* SnTa₂ (No. 139): DFT (PBEsol) average DOS within approximately ±0.2 eV of the Fermi level 0.455 states/eV per atom, mean Fermi velocity ⟨v_F⟩ 4.975 10⁵ m/s
* (100) InPd₂Np₂ surface (No. 127), 3.8 Å slab: PBEsol+SOC (remark: not the ground state; doubtful) average DOS within approximately ±0.2 eV of the Fermi level 2.806 states/eV per atom
* (010) BiSc₆Se₃ surface (No. 11), 3.8 Å slab: DFT (r2SCAN) average DOS within approximately ±0.2 eV of the Fermi level 1.202 states/eV per atom
* Al₂FeMn, (110) film, thickness t ≈ 8 Å: hybrid DFT (HSE06) average DOS within approximately ±0.2 eV of the Fermi level 0.280 states/eV per atom, electron spin polarization in an energy window around E_F -12.93 %, highest spin moment of any atom 3.755 μ_B